Calculations on Na₂PaPuS₄ in P2/m, No. 10 with r²SCAN yield a total DOS at the Fermi energy calculated with SOC of 0.36 per eV per atom.